First-principles data

formula	system	theory	remark	defect formation energy from the H-passivated site, charge state +1 [eV]	defect formation energy from the H-passivated site, charge state 0 [eV]	defect formation energy from the H-passivated site, charge state -1 [eV]
a Si dangling bond (backed by two Si and one O) near the interface of SiO2 on Si(001) under 1.5% biaxial tension	0.8 Å into the Si from interface 2, Fermi level at the VBM of Si, against H2 molecules	HISS	one site in one model; not checked against measurements	0.60	1.17	2.81